First-principles data

| Compound | Space group | System | Theory | Remark | Result |
|---|---|---|---|---|---|
| SnO₂ (space group P42/mnm) with 2.08% of the Sn atoms replaced by Ge (5.7×10²⁰ cm⁻³) | - | periodically repeated neutral dopants, lattice constants fixed at the undoped r2SCAN values, no SOC | LAK on r2SCAN geometries | not checked against measurements | free carriers per dopant in the host bands 0.00 |
| Al1 Ir1 | Pm3̄m, No. 221 | vacancy-mediated Al self-diffusion jump, migration path of 2.99 Å, initial-to-final site vector (1, 0, 0) in crystal coordinates | RPBE + a wind-force scattering model | the same calculation in r2SCAN missed its lab check; the scattering model may not suit this case; the calculated sign isn't robust; its sign is often wrong in transition metals | electron-wind coefficient K = Z*_wind ρ for current along the jump (negative for a push along the electron flow) 1 μΩ-cm |
| Si2 Ti1 | Fddd, No. 70 | C54-type structure, setting with b < a < c, sheared along [100] on the (001) plane, remaining stresses relaxed to zero | DFT-r2SCAN | not checked against measurements | shear strain (engineering) at peak stress 24.5 % |
| the second transition state in the aqueous oxidation of the Si-H bond of Si(OSiH3)3-H (a cluster model of silicon's native oxide) by H2O2 with NH3 | - | 3 further explicit waters, etchant at 1 mol/L, its parts already together, multistep oxidation; at this point: H-O forms, Si-H breaks and O-O breaks | B3LYP-D4/C-PCM | - | distance between the central Si and the leaving H 1.594 angstrom; abs(ν_imag) 619 cm^-1 |
| gaseous ZnCl(hfac)⁻ | - | doublet, anion of: chloro(hexafluoroacetylacetonato)zinc | ωB97X-D3(BJ) | - | zero-point energy 1.801 eV |
| the gas-phase dissociative electron attachment e⁻ + Si(OMe)4 → Si(OMe)3⁻ + OCH3 | - | - | CCSD(T)//ωB97X-D3(BJ) | not checked against measurements | thermochemical onset at 0 K 3.99 eV |
| gas-phase dissociative electron attachment e⁻ + CuCl(NMe3) → Cu(NMe3)⁻ (as loosely held pieces) + Cl | - | - | B2GP-PLYP-D3(BJ)//ωB97X-D3(BJ) | not checked against measurements | thermochemical onset at 0 K 4.46 eV |
| the gas-phase dissociative electron attachment e⁻ + ZnH2 → ZnH⁻ + H | - | - | ωB97M-V//ωB97X-D3(BJ) | not checked against measurements | thermochemical onset at 0 K 2.56 eV |
| Ir | Fm3̄m, No. 225 | vacancy-mediated migration of Ag, occupying the Ir lattice site, associated with a missing Ir atom | optB86b-vdW on r2SCAN geometries | not checked against measurements | migration energy for three-dimensional diffusion 2.49 eV; highest transition-state energy among the impurity hops, referenced to the ground-state impurity–vacancy complex 1.07 eV; vacancy–solute binding energy, positive for attraction 0.17 eV |
| polar orthorhombic (Pca21) Hf0.5Zr0.5O2 with Mg on 3.12% of the cation sites and compensating vacancies on 1.56% of the O sites | - | (111) film at +3% biaxial strain, one quasi-random Zr16Hf15MgO63 cell, single domain, axis 1 the long one and 3 along the polarization as counted from fluorite | DFT-PBEsol | not checked against measurements | C44 64 GPa; C55 36 GPa; C66 78 GPa |
| amorphous In2O3 | - | O atom (bonded to 4 In; 3.74 Å from the defect) at interstitial H (charge +1; as a hydroxyl; nearest metals In at 2.9 Å, In at 2.9 Å, In at 2.9 Å, In at 3.1 Å and In at 3.1 Å) | HSE06 on r2SCAN geometries | such values missed their lab check; a learned potential made the glass | ¹⁷O quadrupole coupling constant (C_Q) 2.74 MHz |
| amorphous In-Ga-Zn-O (In:Ga:Zn = 2:1:3) | - | Ga atom (bonded to 5 O at 1.87 to 2.08 Å), melt-quench model no. 1, without defects | LAK on r2SCAN geometries | such values missed their lab check; a learned potential made the glass | ⁷¹Ga quadrupolar coupling constant C_Q -10.8 MHz |